Computed values

ordered InSe<sub>0.5</sub>S<sub>0.5</sub> (Pmn2<sub>1</sub>) | MACE-MPA-0+D3(BJ) (machine-learned potential) | volume 28.6 Å³ per atom
VMnFeGa (F-43m) | PBEsol | volume 11.5 Å³ per atom
Ag<sub>7</sub>In<sub>6</sub> (R-3m) | r2SCAN+D4 | volume 20.3 Å³ per atom
ordered MgS<sub>0.25</sub>Te<sub>0.75</sub> (Cm) | PBEsol | volume 30.4 Å³ per atom